Calculated properties

Si: silicon with 3 Cu added and 1 Si removed, in charge state +1, structure 4a6134 / PBEsol / energy from the start: -1.05 eV